Sn substituting for As (Sn_As) in Ga2AlP2As [No. 156] (1 in 4) was studied in PBEsol, where its energy of substitution equals 2.12 eV. N substituting for S (N_S) (next to 2 Pt and 1 Ta) in TaPt3S2Se6 [No. 6] (1 in 6) was studied in PBE+D3(BJ) (remark: doubtful), where its energy of substitution equals 1.90 eV.